Task: estimate the GGA-PBEsol result for the (100) surface plane of Ni₂HfSi₂ (I4/mmm) (5.6 Å film).
Answer: near-Fermi-level density of states (DOS, window half-width ≈ 0.2 eV) 0.751 states/eV per atom